DFT results

hybrid DFT (HSE06) predicts that fluorine substituting for oxygen (FO) (site 2 of 3) in huntite-type EuAl₃B₄O₁₂ (1 of 24 replaced) has a net spin magnetisation per cell of 13 μ_B.